[r2SCAN+rVV10 with HSE06 band edges] CsCl-type NdHg(100)/orthorhombic ScAlN2(010) [wurtzite (10-10)] Schottky contact (remark: this method failed a lab check: a barrier's change between two metals on one substrate; 4f levels left out): Schottky barrier to the conduction band = 1.16 eV, Schottky barrier to the valence band = 3.05 eV